Relaxed structures from a DFT study of these cases:
- an O vacancy with added S near the interface of amorphous HfO2 on amorphous In2O3
- an O vacancy near the interface of amorphous HfO2 on amorphous In2O3

They can include metastable forms and reference structures, such as a clean host or a free molecule. Learned potentials proposed many of the starting structures, and made any amorphous part.

A periodic cell (Hf40In52O157S, charge +5, net moment 1 μB), relaxed in r2SCAN:
250
Lattice="11 0 0 0 11 0 0 0 26.2338" pbc="T T T"
Hf 7.687 8.095 0.216
Hf 5.509 5.458 0.273
O 9.489 7.151 0.34
O 5.797 9.472 0.268
O 1.026 0.759 0.536
O 10.88 4.514 0.465
O 3.801 6.402 0.546
In 9.747 0.166 0.648
In 1.762 5.581 0.564
O 7.678 0.845 0.739
O 2.647 3.614 0.957
In 0.691 2.76 1.209
O 2.65 9.558 1.184
In 4.298 8.274 1.335
In 5.697 0.341 1.396
O 3.75 1.242 1.577
O 6.392 7.192 1.584
O 8.611 9.373 1.653
O 9.846 1.946 1.87
In 10.639 8.398 1.892
In 7.889 2.89 2.014
O 5.558 4.602 2.058
O 1.497 7.323 2.074
In 2.089 0.166 2.442
O 6.083 2.023 2.632
In 4.177 3.067 2.65
O 1.061 5.137 2.802
O 8.158 4.749 3.109
O 0.163 10.234 3.055
O 1.328 2.063 3.184
In 7.46 9.295 3.336
O 5.578 10.225 3.274
In 6.303 6.063 3.407
O 4.297 7.529 3.385
In 10.092 5.436 3.494
O 10.038 7.528 3.725
In 2.45 6.527 3.816
In 10.277 1.537 3.912
O 8.245 2.078 4.092
O 3.504 4.561 4.097
O 7.142 7.648 4.44
In 1.599 3.685 4.541
O 2.655 10.636 4.479
In 6.324 1.03 4.581
O 4.327 2.07 4.624
O 10.467 3.595 4.673
In 4.244 9.143 4.824
In 0.768 9.652 5.015
O 7.867 10.512 4.955
In 8.118 3.818 5.261
O 2.253 8.138 5.25
O 6.308 5.146 5.361
O 1.357 5.651 5.523
O 9.201 5.591 5.643
In 8.903 7.617 5.591
O 10.707 0.56 5.681
In 4.742 3.784 5.796
In 3.185 0.966 6.081
O 6.655 2.545 6.183
O 5.082 10.79 6.191
O 1.817 2.641 6.345
O 10.338 8.95 6.461
O 4.615 8.002 6.633
In 8.992 10.66 6.654
In 10.812 4.929 6.798
In 2.643 6.808 6.941
In 5.992 6.418 7.131
O 4.149 5.273 7.207
O 7.552 7.991 7.166
In 0.357 1.695 7.514
O 4.172 2.397 7.486
O 1.885 10.96 7.546
O 9.837 3.223 7.596
In 5.752 9.454 7.829
In 6.036 1.526 7.876
O 1.515 5.076 8.102
O 7.425 10.903 8.092
O 10.167 0.185 8.384
O 9.838 6.093 8.427
O 1.638 7.777 8.473
In 0.424 9.431 8.492
In 3.002 3.759 8.551
O 7.206 5.297 8.595
O 4.759 0.051 9.115
In 8.204 7.322 9.068
O 5.926 7.845 9.162
In 9.009 4.093 9.347
O 1.623 2.214 9.397
In 2.736 0.396 9.466
In 0.622 6.242 9.544
O 9.666 8.863 9.64
O 6.457 2.485 9.668
In 8.754 10.911 9.988
O 4.037 4.549 10.129
In 6.067 4.53 10.194
O 1.434 10.072 10.361
O 10.705 4.598 10.502
O 9.39 1.954 10.572
In 5.746 0.924 10.866
O 6.858 10.13 10.896
In 0.358 2.724 11.1
O 7.934 4.388 11.244
O 7.997 7.378 11.192
In 5.852 8.139 11.216
O 0.662 7.156 11.39
O 3.637 1.048 11.56
O 5.811 6.02 11.728
In 9.813 8.269 11.754
O 1.992 4.442 11.942
In 1.99 8.779 11.873
In 3.775 5.584 12.019
O 3.743 7.772 11.971
O 9.247 10.307 12.047
In 8.404 2.697 12.394
O 6.832 1.329 12.543
In 0.251 5.443 12.744
O 0.989 1.583 12.787
In 7.724 5.913 12.784
S 3.809 10.957 12.8
O 10.3 3.636 12.988
In 2.809 2.8 13.075
O 4.635 3.708 13.066
In 7.393 10.373 13.146
O 6.081 8.745 13.241
O 9.605 6.799 13.346
O 0.394 9.001 13.284
In 10.648 10.943 13.428
O 3.632 0.99 14.04
O 9.314 1.525 14.008
O 7.366 3.736 14.137
O 4.064 6.023 14.21
O 1.635 3.832 14.522
O 0.931 6.391 14.532
O 6.629 6.276 14.573
Hf 0.106 2.606 14.72
Hf 4.96 7.913 14.705
Hf 5.469 4.37 14.768
O 9.027 9.284 14.792
O 7.081 0.302 15.073
Hf 10.608 7.886 15.062
O 0.56 0.515 15.234
O 4.207 9.812 15.205
Hf 8.013 2.259 15.537
Hf 2.498 5.565 15.546
In 2.317 10.567 15.648
O 9.667 3.632 15.672
O 1.311 8.686 15.836
Hf 5.178 0.58 15.961
O 5.954 2.552 16.045
O 3.708 3.927 15.952
O 6.301 8.418 16.028
O 9.334 6.472 16.237
O 3.457 7.274 16.364
Hf 7.311 6.808 16.54
Hf 8.239 10.105 16.528
O 9.169 0.92 16.612
O 0.781 2.41 16.746
O 5.819 5.33 16.7
O 3.445 1.13 16.813
O 10.214 9.664 17.168
Hf 9.414 4.67 17.342
O 1.715 5.042 17.32
O 6.211 10.723 17.39
Hf 0.055 0.632 17.52
Hf 2.579 3.064 17.506
O 8 3.194 17.464
Hf 2.243 8.187 17.66
O 8.013 8.36 17.784
O 1.772 10.274 17.805
Hf 6.207 3.905 17.985
O 0.484 7.336 18.143
O 7.709 5.576 18.275
O 4.44 3.025 18.52
O 10.609 4.331 18.826
O 8.375 10.437 18.847
Hf 9.9 8.564 18.891
O 1.604 1.526 18.96
O 10.129 1.463 19.114
Hf 6.515 9.69 19.111
O 2.978 6.483 19.274
O 3.276 9.012 19.282
Hf 1.129 5.705 19.401
O 5.861 7.824 19.404
Hf 2.913 0.043 19.539
O 2.185 3.843 19.557
O 4.991 10.856 19.815
O 6.031 4.434 19.993
O 9.038 7.123 19.971
Hf 0.297 2.812 20.158
Hf 7.132 6.344 20.23
O 10.498 9.847 20.285
Hf 8.912 0.558 20.48
Hf 4.093 3.503 20.487
Hf 4.011 7.541 20.538
O 7.212 1.748 20.643
O 0.487 7.335 20.661
O 3.605 1.597 20.912
O 7.117 10.158 21.074
O 0.298 4.8 21.186
O 1.93 10.615 21.236
O 8.404 5.048 21.287
O 9.614 2.408 21.373
O 5.46 6.544 21.514
Hf 5.637 0.713 21.589
Hf 0.821 8.974 21.781
Hf 7.466 3.415 21.884
O 3.216 4.659 21.896
Hf 9.874 6.44 21.868
O 1.11 2.363 22.002
O 7.778 7.511 22.022
O 5.385 2.788 22.136
O 2.777 7.941 22.06
O 9.293 0.038 22.409
O 9.992 8.43 22.662
O 4.248 10.797 22.721
Hf 2.496 0.98 22.851
Hf 8.019 9.474 22.894
Hf 1.333 4.357 23.012
O 6.463 4.711 23.215
O 0.639 6.364 23.204
Hf 10.247 1.68 23.309
Hf 6.483 6.732 23.406
O 6.763 0.272 23.511
O 8.258 2.754 23.558
Hf 4.44 4.337 23.573
O 6.143 8.762 23.667
O 0.818 0.471 23.827
O 3.005 2.753 23.786
O 9.199 6.187 23.924
O 1.147 8.918 23.857
O 10.816 3.54 24.044
O 4.566 6.363 24.014
Hf 2.611 7.223 24.053
O 2.508 5.143 24.481
Hf 5.015 10.235 24.553
Hf 10.442 7.778 24.72
O 8.56 8.939 24.803
O 3.136 0.364 24.877
O 9.349 1.054 25.038
O 3.499 8.839 24.984
Hf 7.413 1.707 25.108
In 9.366 4.593 25.265
O 6.898 6.494 25.425
O 4.955 3.831 25.482
Hf 1.742 10.042 25.542
O 5.464 1.085 25.566
O 1.227 7.231 25.635
In 3.561 2.201 25.849
O 7.795 3.538 26.182
O 10.845 9.448 26.229

A periodic cell (Hf40In52O157S, charge +6), relaxed in r2SCAN:
250
Lattice="11 0 0 0 11 0 0 0 26.2338" pbc="T T T"
O 7.746 3.691 0.003
Hf 7.702 8.097 0.236
Hf 5.782 5.342 0.324
O 9.537 7.128 0.256
O 5.782 9.378 0.321
O 4.023 6.273 0.436
O 10.967 4.573 0.453
In 1.869 5.608 0.485
O 1.015 0.832 0.555
In 9.778 0.203 0.666
O 7.69 0.888 0.758
O 2.707 3.635 0.971
O 2.722 9.725 1.061
In 4.052 8.175 1.194
In 5.702 0.266 1.433
In 0.741 2.865 1.356
O 3.785 1.257 1.603
O 6.71 6.946 1.569
O 8.677 9.367 1.632
In 10.835 8.29 1.82
O 9.884 1.98 1.915
In 7.899 2.839 2.048
O 1.711 7.25 1.951
O 5.653 4.501 2.122
In 2.121 0.162 2.434
O 6.12 1.936 2.677
In 4.237 3.03 2.688
O 1.034 4.773 2.886
O 0.257 10.131 3.03
O 8.227 4.65 3.175
O 4.373 7.411 3.241
O 1.355 1.952 3.273
In 7.564 9.251 3.324
In 6.331 6.025 3.427
O 5.671 10.182 3.353
In 10.157 5.346 3.511
In 2.429 6.387 3.687
O 10.134 7.453 3.668
In 10.312 1.475 3.946
O 8.285 1.966 4.12
O 3.561 4.502 4.135
O 7.187 7.619 4.437
O 2.783 10.539 4.472
In 6.404 0.961 4.611
In 1.647 3.594 4.588
O 4.403 2.009 4.661
In 4.307 8.987 4.68
O 10.48 3.464 4.884
In 0.869 9.554 4.961
O 7.948 10.398 5.017
O 2.332 8.015 5.154
In 8.182 3.75 5.257
O 6.361 5.094 5.374
O 1.387 5.59 5.522
In 8.982 7.573 5.528
O 9.243 5.556 5.649
O 10.814 0.458 5.675
In 4.819 3.713 5.819
In 3.303 0.868 6.071
O 6.746 2.511 6.228
O 5.279 10.85 6.305
O 1.963 2.578 6.393
O 10.452 8.853 6.45
O 4.701 7.952 6.526
In 9.103 10.563 6.662
In 10.841 4.827 6.771
In 2.692 6.72 6.86
In 6.053 6.351 7.104
O 7.64 7.953 7.132
O 4.199 5.214 7.227
In 0.464 1.642 7.459
O 4.271 2.3 7.531
O 2.013 10.841 7.509
O 9.941 3.132 7.693
In 5.88 9.361 7.704
In 6.13 1.419 7.874
O 1.535 4.956 8.104
O 10.352 0.109 8.322
O 7.585 10.816 8.258
O 9.872 6.021 8.424
In 0.526 9.316 8.417
In 3.06 3.671 8.5
O 1.747 7.676 8.468
O 7.229 5.206 8.609
In 8.258 7.263 9.027
O 5.98 7.765 9.053
O 4.868 10.876 9.167
In 9.062 4.077 9.342
In 2.842 0.261 9.4
O 1.766 2.096 9.416
In 0.668 6.164 9.504
O 9.719 8.822 9.61
O 6.514 2.298 9.723
In 9.042 10.97 9.912
O 4.056 4.37 10.162
In 6.087 4.356 10.17
O 1.46 10.032 10.335
O 9.556 1.939 10.575
O 10.727 4.588 10.552
In 5.891 0.626 10.861
In 0.525 2.751 11.046
O 7.961 7.277 11.144
In 5.754 7.913 11.08
O 7.951 4.325 11.227
O 0.579 7.079 11.355
O 6.601 9.742 11.536
O 5.791 5.894 11.731
O 3.679 7.613 11.666
In 9.736 8.227 11.718
In 1.925 8.615 11.74
O 3.911 0.305 11.789
O 9.303 10.33 11.93
O 1.964 4.362 12.026
In 3.744 5.473 11.984
In 8.477 2.657 12.343
O 6.941 1.283 12.461
O 1.155 1.538 12.691
In 0.178 5.416 12.741
In 7.704 5.825 12.788
O 10.322 3.566 13.009
O 4.578 3.643 13.128
S 3.597 10.591 13.088
O 0.357 8.972 13.221
In 10.784 10.979 13.244
In 2.786 2.762 13.268
O 9.544 6.791 13.329
In 7.598 10.462 13.273
O 4.699 9.607 13.444
O 9.27 1.456 13.981
O 3.735 0.752 14.14
O 7.315 3.795 14.131
O 3.936 6.106 14.187
O 0.834 6.403 14.534
O 6.518 6.385 14.491
O 1.546 3.791 14.607
O 8.901 9.334 14.681
Hf 10.993 2.573 14.773
Hf 5.412 4.463 14.774
Hf 4.647 7.99 15.02
Hf 10.596 7.971 15.049
O 6.96 0.366 15.093
O 0.498 0.524 15.13
Hf 7.919 2.311 15.537
Hf 2.388 5.535 15.537
O 9.597 3.648 15.678
O 6.333 8.561 15.796
O 1.353 8.699 15.787
In 2.186 10.692 15.844
O 3.66 3.978 15.941
O 4.024 9.757 15.957
Hf 5.116 0.612 16.121
O 5.886 2.614 16.068
O 9.279 6.521 16.185
O 3.447 7.188 16.443
Hf 7.295 6.895 16.458
Hf 8.168 10.139 16.511
O 9.099 0.967 16.601
O 5.782 5.434 16.652
O 0.705 2.35 16.774
O 3.372 1.232 16.916
O 10.139 9.621 17.018
Hf 9.346 4.729 17.342
O 1.613 5.048 17.303
O 7.928 3.253 17.452
O 6.278 10.834 17.468
Hf 10.902 0.677 17.619
Hf 2.494 3.114 17.574
Hf 2.225 8.262 17.679
O 7.911 8.422 17.716
O 1.586 10.333 17.891
Hf 6.144 3.998 17.965
O 0.461 7.406 18.087
O 7.663 5.66 18.214
O 4.381 3.126 18.511
O 10.543 4.415 18.821
O 8.443 10.439 18.849
Hf 9.879 8.634 18.87
O 1.538 1.621 19.014
O 10.031 1.599 19.139
O 2.903 6.612 19.188
O 3.24 9.124 19.25
Hf 6.528 9.754 19.166
O 5.818 7.912 19.343
Hf 1.073 5.778 19.387
Hf 2.87 0.141 19.573
O 2.148 3.939 19.56
O 4.976 10.898 19.846
O 8.965 7.245 19.925
O 5.997 4.509 19.956
Hf 0.242 2.909 20.207
Hf 7.095 6.411 20.21
O 10.534 9.945 20.215
Hf 8.878 0.628 20.523
Hf 4.082 3.578 20.505
Hf 3.973 7.628 20.481
O 0.415 7.407 20.596
O 7.195 1.819 20.651
O 3.588 1.669 20.911
O 7.143 10.245 21.081
O 0.262 4.87 21.175
O 8.385 5.112 21.221
O 1.905 10.706 21.255
O 9.579 2.481 21.416
O 5.422 6.637 21.426
Hf 5.623 0.785 21.62
Hf 0.797 9.044 21.744
Hf 7.456 3.492 21.901
O 3.189 4.724 21.88
Hf 9.836 6.507 21.859
O 1.089 2.445 22.011
O 7.749 7.56 22.012
O 2.73 8.044 21.971
O 5.368 2.859 22.127
O 9.311 0.098 22.42
O 9.971 8.495 22.614
O 4.236 10.866 22.735
Hf 2.481 1.064 22.873
Hf 8.028 9.534 22.924
Hf 1.312 4.425 23.017
O 6.424 4.816 23.148
O 0.675 6.461 23.128
Hf 10.216 1.774 23.361
Hf 6.389 6.835 23.366
O 6.756 0.363 23.519
O 8.207 2.826 23.585
Hf 4.412 4.412 23.588
O 6.133 8.863 23.63
O 2.986 2.834 23.785
O 4.475 6.466 23.835
O 1.131 9.027 23.806
O 0.804 0.587 23.872
O 9.264 6.232 23.885
O 10.777 3.644 24.036
Hf 2.572 7.306 23.976
O 2.497 5.21 24.48
Hf 4.996 10.277 24.572
Hf 10.454 7.847 24.688
O 8.576 8.984 24.795
O 3.142 0.45 24.855
O 3.48 8.89 24.948
O 9.317 1.133 25.067
Hf 7.382 1.78 25.14
O 6.888 6.567 25.328
O 5.04 3.813 25.426
In 9.4 4.745 25.358
Hf 1.713 10.158 25.517
O 5.474 1.06 25.625
O 1.247 7.292 25.579
In 3.588 2.242 25.875
O 10.86 9.479 26.219

A periodic cell (Hf40In52O157S, charge +6), relaxed in r2SCAN:
250
Lattice="11 0 0 0 11 0 0 0 26.2338" pbc="T T T"
Hf 7.682 8.103 0.231
Hf 5.49 5.479 0.255
O 9.485 7.15 0.33
O 5.792 9.474 0.265
O 1.015 0.783 0.535
O 10.869 4.528 0.479
O 3.78 6.425 0.496
In 9.758 0.164 0.664
In 1.73 5.615 0.66
O 7.679 0.838 0.753
O 2.646 3.638 0.953
O 2.706 9.652 1.133
In 0.697 2.791 1.257
In 4.255 8.276 1.333
In 5.679 0.344 1.39
O 3.742 1.272 1.571
O 6.376 7.204 1.577
O 8.636 9.361 1.657
O 9.853 1.95 1.878
In 10.685 8.367 1.888
In 7.891 2.874 1.999
O 5.534 4.623 2.038
O 1.512 7.321 2.051
In 2.09 0.171 2.439
O 6.072 2.037 2.619
In 4.171 3.087 2.641
O 1.026 4.946 2.849
O 8.149 4.731 3.106
O 0.167 10.22 3.051
O 1.316 2.019 3.216
In 7.464 9.293 3.324
O 5.58 10.226 3.276
In 6.259 6.077 3.396
O 4.277 7.5 3.372
In 10.091 5.4 3.492
O 10.055 7.494 3.726
In 2.378 6.51 3.776
In 10.267 1.509 3.919
O 8.236 2.042 4.069
O 3.495 4.56 4.105
O 7.135 7.646 4.428
In 6.322 1.018 4.549
O 2.672 10.597 4.465
O 4.319 2.057 4.61
In 1.59 3.656 4.55
O 10.435 3.55 4.759
In 4.243 9.104 4.806
In 0.775 9.621 4.998
O 7.864 10.491 4.962
In 8.095 3.81 5.207
O 6.285 5.143 5.339
O 2.25 8.108 5.254
O 1.333 5.636 5.525
In 8.903 7.598 5.566
O 10.716 0.523 5.681
O 9.171 5.574 5.652
In 4.726 3.773 5.78
In 3.191 0.941 6.043
O 6.641 2.553 6.139
O 5.104 10.791 6.203
O 1.831 2.611 6.355
O 10.349 8.914 6.461
O 4.623 7.98 6.618
In 9.006 10.629 6.645
In 10.781 4.864 6.773
In 2.628 6.766 6.925
In 5.993 6.393 7.098
O 4.146 5.245 7.22
O 7.557 7.976 7.157
In 0.364 1.657 7.497
O 4.173 2.352 7.486
O 1.896 10.898 7.502
O 9.848 3.163 7.64
In 6.051 1.493 7.799
In 5.796 9.419 7.782
O 1.497 5.008 8.082
O 7.449 10.887 8.092
O 10.206 0.135 8.38
O 9.816 6.033 8.435
In 3.006 3.721 8.536
O 1.656 7.716 8.511
In 0.435 9.366 8.455
O 7.191 5.29 8.588
O 4.795 0.022 9.12
In 8.2 7.289 9.056
O 5.935 7.846 9.16
In 8.985 4.053 9.34
In 2.769 0.336 9.374
O 1.661 2.148 9.416
In 0.604 6.154 9.525
O 6.523 2.487 9.581
O 9.686 8.815 9.638
In 8.818 10.855 9.972
O 4.025 4.478 10.151
In 6.051 4.514 10.166
O 1.47 10.062 10.349
O 10.697 4.518 10.505
O 9.387 1.881 10.608
In 5.896 0.89 10.746
O 6.942 10.093 10.89
In 0.35 2.643 11.081
O 7.909 4.346 11.243
O 7.985 7.352 11.195
In 5.874 8.145 11.202
O 0.593 7.091 11.361
O 3.762 0.897 11.6
O 5.804 6.026 11.7
In 9.791 8.239 11.756
In 1.935 8.651 11.756
O 1.989 4.524 11.958
In 3.786 5.609 12
O 3.741 7.803 11.982
O 9.295 10.286 12.053
In 8.396 2.662 12.401
O 6.79 1.293 12.533
O 1.099 1.566 12.787
In 0.208 5.406 12.75
In 7.707 5.873 12.775
S 3.896 0.07 12.89
O 10.313 3.568 12.98
In 2.766 2.922 13.111
O 4.625 3.722 13.057
O 5.992 8.858 13.215
In 7.459 10.369 13.177
O 9.584 6.774 13.348
O 0.447 8.975 13.267
In 10.687 10.91 13.442
O 3.868 1.121 13.996
O 9.315 1.488 14.008
O 7.352 3.737 14.127
O 4.051 6.04 14.203
O 6.606 6.311 14.545
O 0.915 6.383 14.515
O 1.58 3.852 14.559
Hf 0.085 2.58 14.748
Hf 4.932 7.934 14.706
Hf 5.455 4.391 14.769
O 9.03 9.302 14.771
O 7.069 0.316 15.083
Hf 10.599 7.861 15.062
O 0.598 0.504 15.229
O 4.178 9.868 15.175
Hf 8.003 2.265 15.547
Hf 2.486 5.594 15.549
O 9.65 3.637 15.662
In 2.285 10.483 15.751
O 3.69 3.941 15.923
O 1.286 8.62 15.886
Hf 5.182 0.598 16.015
O 6.293 8.443 15.998
O 5.944 2.562 16.053
O 9.323 6.479 16.221
O 3.473 7.308 16.36
Hf 7.303 6.827 16.531
Hf 8.239 10.117 16.541
O 9.173 0.935 16.612
O 5.815 5.342 16.683
O 3.403 1.131 16.776
O 0.751 2.409 16.761
O 10.207 9.677 17.165
Hf 9.403 4.677 17.345
O 1.715 5.058 17.316
O 6.223 10.731 17.412
Hf 2.558 3.075 17.506
O 7.992 3.2 17.463
Hf 0.045 0.632 17.556
Hf 2.256 8.137 17.733
O 8.003 8.365 17.767
O 1.759 10.234 17.855
Hf 6.199 3.92 17.983
O 0.462 7.325 18.174
O 7.705 5.588 18.258
O 4.427 3.031 18.496
O 10.599 4.333 18.824
Hf 9.891 8.573 18.897
O 8.379 10.429 18.853
O 1.605 1.518 18.957
O 10.12 1.468 19.123
Hf 6.511 9.689 19.138
O 2.946 6.516 19.25
O 3.298 9.011 19.315
Hf 1.105 5.699 19.425
O 5.856 7.824 19.408
O 2.176 3.845 19.544
Hf 2.909 0.038 19.576
O 4.994 10.87 19.818
O 6.014 4.448 19.973
O 9.033 7.133 19.967
Hf 0.292 2.811 20.173
Hf 7.13 6.347 20.237
O 10.507 9.847 20.284
Hf 8.904 0.561 20.495
Hf 4.093 3.5 20.481
O 7.213 1.753 20.642
Hf 4.006 7.521 20.563
O 0.487 7.323 20.689
O 3.595 1.599 20.916
O 7.122 10.164 21.077
O 0.291 4.791 21.189
O 8.404 5.046 21.274
O 1.923 10.614 21.256
O 9.613 2.409 21.379
O 5.468 6.542 21.52
Hf 5.64 0.72 21.603
Hf 0.819 8.97 21.803
Hf 7.474 3.414 21.894
O 3.223 4.677 21.86
Hf 9.861 6.445 21.88
O 1.108 2.36 22.002
O 7.781 7.513 22.02
O 5.386 2.797 22.121
O 2.776 7.934 22.072
O 9.297 0.04 22.413
O 9.986 8.436 22.667
O 4.247 10.796 22.716
Hf 2.503 0.99 22.857
Hf 8.016 9.481 22.906
Hf 1.338 4.351 23.018
O 6.473 4.715 23.207
O 0.639 6.365 23.196
Hf 10.243 1.684 23.326
Hf 6.502 6.734 23.42
O 6.76 0.275 23.503
O 8.259 2.74 23.559
Hf 4.441 4.355 23.559
O 6.143 8.765 23.662
O 0.824 0.477 23.84
O 3.002 2.774 23.766
O 9.192 6.194 23.918
O 1.144 8.918 23.869
O 10.813 3.55 24.046
O 4.585 6.374 24.021
Hf 2.618 7.224 24.076
O 2.532 5.148 24.443
Hf 5.015 10.236 24.559
Hf 10.428 7.801 24.731
O 8.552 8.949 24.81
O 3.149 0.399 24.862
O 9.349 1.038 25.043
O 3.487 8.858 24.978
Hf 7.418 1.707 25.121
In 9.37 4.617 25.283
O 6.914 6.492 25.43
O 4.961 3.84 25.462
Hf 1.739 10.096 25.529
O 5.469 1.09 25.564
O 1.196 7.177 25.616
In 3.564 2.229 25.847
O 7.807 3.53 26.174
O 10.863 9.444 26.226

A periodic cell (Hf40In52O157S, charge +5, net moment 1 μB), relaxed in r2SCAN:
250
Lattice="11 0 0 0 11 0 0 0 26.2338" pbc="T T T"
O 9.53 7.121 0.247
Hf 7.698 8.1 0.234
Hf 5.756 5.364 0.323
O 5.78 9.383 0.303
O 10.964 4.575 0.448
O 4.006 6.3 0.434
O 1.015 0.835 0.542
In 1.859 5.62 0.514
In 9.781 0.201 0.668
O 7.692 0.879 0.751
O 2.704 3.644 0.961
O 2.731 9.737 1.048
In 4.058 8.189 1.234
In 0.739 2.868 1.348
In 5.701 0.274 1.425
O 3.782 1.266 1.591
O 6.687 6.965 1.566
O 8.68 9.363 1.619
In 10.834 8.299 1.825
O 9.881 1.984 1.903
In 7.9 2.852 2.047
O 1.72 7.276 1.96
O 5.644 4.518 2.114
In 2.12 0.168 2.428
O 6.119 1.95 2.659
In 4.235 3.037 2.683
O 1.042 4.797 2.872
O 0.247 10.143 3.016
O 8.223 4.665 3.164
O 1.353 1.965 3.257
O 4.375 7.431 3.264
In 7.564 9.257 3.317
O 5.672 10.185 3.318
In 6.33 6.031 3.432
In 10.157 5.35 3.511
In 2.431 6.411 3.706
O 10.129 7.456 3.66
In 10.308 1.483 3.938
O 8.281 1.984 4.106
O 3.563 4.511 4.128
O 7.188 7.626 4.431
O 2.768 10.549 4.445
In 6.398 0.962 4.597
O 4.401 2.01 4.646
In 1.648 3.606 4.578
In 4.318 9.019 4.716
O 10.483 3.476 4.859
In 0.864 9.568 4.96
O 7.95 10.421 4.989
O 2.332 8.036 5.167
In 8.18 3.753 5.263
O 6.363 5.087 5.372
O 1.392 5.599 5.52
In 8.978 7.576 5.53
O 9.245 5.558 5.642
O 10.809 0.466 5.664
In 4.815 3.707 5.814
In 3.292 0.867 6.055
O 6.737 2.494 6.22
O 5.229 10.774 6.232
O 1.962 2.582 6.377
O 10.444 8.86 6.442
O 4.69 7.92 6.541
In 9.094 10.57 6.65
In 10.843 4.835 6.769
In 2.701 6.728 6.871
In 6.05 6.334 7.117
O 7.63 7.945 7.129
O 4.197 5.193 7.228
In 0.46 1.646 7.453
O 4.269 2.276 7.523
O 2.001 10.839 7.491
O 9.931 3.136 7.672
In 5.868 9.351 7.706
In 6.136 1.424 7.886
O 1.537 4.957 8.102
O 7.567 10.812 8.227
O 10.342 0.116 8.317
O 9.872 6.02 8.419
In 0.518 9.321 8.412
In 3.066 3.667 8.496
O 1.752 7.684 8.48
O 7.232 5.196 8.614
In 8.256 7.262 9.025
O 5.979 7.752 9.06
O 4.877 10.872 9.159
In 9.062 4.07 9.341
In 2.844 0.261 9.377
O 1.764 2.1 9.4
In 0.666 6.168 9.499
O 9.712 8.823 9.607
O 6.516 2.298 9.736
In 9.023 10.974 9.904
O 4.056 4.373 10.162
In 6.09 4.354 10.181
O 1.454 10.05 10.336
O 9.558 1.947 10.572
O 10.729 4.589 10.554
In 5.903 0.615 10.867
In 0.53 2.745 11.032
O 7.96 7.273 11.148
In 5.755 7.906 11.085
O 7.956 4.327 11.243
O 0.578 7.079 11.355
O 6.595 9.734 11.56
O 5.79 5.885 11.747
O 3.685 7.614 11.698
In 9.735 8.229 11.71
In 1.927 8.617 11.718
O 3.929 0.305 11.822
O 9.302 10.33 11.937
O 1.966 4.356 12.029
In 3.741 5.473 11.981
In 8.481 2.649 12.34
O 6.937 1.285 12.481
O 1.154 1.543 12.696
In 0.175 5.413 12.725
In 7.706 5.828 12.793
O 10.32 3.567 13.021
O 4.583 3.637 13.139
S 3.606 10.59 13.113
O 0.357 8.965 13.227
In 10.797 10.977 13.229
In 2.792 2.753 13.254
O 9.548 6.794 13.333
In 7.603 10.459 13.282
O 4.707 9.607 13.48
O 9.271 1.454 13.988
O 3.742 0.753 14.172
O 7.315 3.803 14.155
O 3.94 6.091 14.199
O 0.835 6.388 14.532
O 6.514 6.396 14.5
O 1.562 3.775 14.613
O 8.893 9.317 14.706
Hf -0.001 2.569 14.768
Hf 5.412 4.463 14.778
Hf 4.649 7.979 15.023
Hf 10.599 7.959 15.027
O 6.964 0.362 15.107
O 0.497 0.518 15.128
Hf 7.92 2.307 15.537
Hf 2.385 5.523 15.535
O 9.607 3.638 15.688
O 6.32 8.556 15.825
O 1.345 8.694 15.792
In 2.184 10.69 15.841
O 3.666 3.974 15.963
O 4.013 9.743 15.986
Hf 5.115 0.604 16.128
O 5.886 2.605 16.082
O 9.28 6.513 16.187
O 3.442 7.177 16.444
Hf 7.297 6.894 16.462
Hf 8.176 10.14 16.52
O 9.101 0.969 16.611
O 5.785 5.433 16.659
O 0.717 2.342 16.774
O 3.38 1.22 16.945
O 10.147 9.642 17.044
Hf 9.349 4.727 17.341
O 1.608 5.045 17.305
O 7.931 3.252 17.456
O 6.28 10.828 17.476
Hf 10.906 0.676 17.622
Hf 2.499 3.111 17.575
Hf 2.23 8.264 17.672
O 7.925 8.418 17.723
O 1.593 10.333 17.894
Hf 6.145 3.993 17.965
O 0.467 7.407 18.093
O 7.665 5.657 18.219
O 4.385 3.123 18.52
O 10.544 4.414 18.824
Hf 9.887 8.634 18.875
O 8.439 10.438 18.86
O 1.534 1.617 19.023
O 10.03 1.599 19.141
O 2.91 6.604 19.192
Hf 6.529 9.748 19.168
O 5.821 7.905 19.343
O 3.242 9.118 19.253
Hf 1.076 5.777 19.384
Hf 2.875 0.138 19.565
O 2.15 3.937 19.561
O 4.977 10.894 19.848
O 8.972 7.238 19.927
O 6.002 4.504 19.961
Hf 0.244 2.908 20.206
Hf 7.099 6.407 20.209
O 10.535 9.946 20.222
Hf 8.879 0.627 20.525
Hf 4.085 3.576 20.507
Hf 3.974 7.623 20.483
O 7.196 1.818 20.65
O 0.42 7.408 20.597
O 3.589 1.667 20.91
O 7.141 10.243 21.084
O 0.266 4.872 21.175
O 8.388 5.11 21.223
O 1.911 10.702 21.251
O 9.58 2.482 21.415
O 5.425 6.633 21.427
Hf 5.625 0.781 21.622
Hf 0.801 9.043 21.746
Hf 7.456 3.489 21.899
O 3.191 4.727 21.878
Hf 9.839 6.506 21.857
O 1.09 2.446 22.01
O 7.75 7.561 22.008
O 2.732 8.037 21.975
O 5.368 2.855 22.129
O 9.31 0.098 22.421
O 9.972 8.495 22.613
O 4.237 10.863 22.731
Hf 2.484 1.063 22.867
Hf 8.027 9.534 22.923
Hf 1.313 4.425 23.019
O 6.425 4.814 23.146
O 0.672 6.459 23.131
Hf 10.218 1.775 23.36
Hf 6.397 6.832 23.366
O 6.758 0.357 23.516
O 8.207 2.818 23.579
Hf 4.412 4.414 23.587
O 6.131 8.859 23.625
O 2.987 2.836 23.78
O 4.482 6.466 23.84
O 1.129 9.022 23.806
O 0.806 0.583 23.862
O 9.258 6.233 23.878
O 10.775 3.646 24.034
Hf 2.574 7.303 23.984
O 2.501 5.21 24.476
Hf 4.997 10.273 24.573
Hf 10.453 7.846 24.688
O 3.144 0.455 24.848
O 8.573 8.983 24.792
O 3.476 8.896 24.933
O 9.323 1.129 25.064
Hf 7.388 1.779 25.143
O 6.892 6.562 25.327
O 5.035 3.825 25.428
In 9.396 4.755 25.361
Hf 1.716 10.161 25.512
O 5.475 1.068 25.615
O 1.243 7.285 25.581
In 3.587 2.246 25.871
O 7.753 3.68 26.228
O 10.862 9.476 26.212
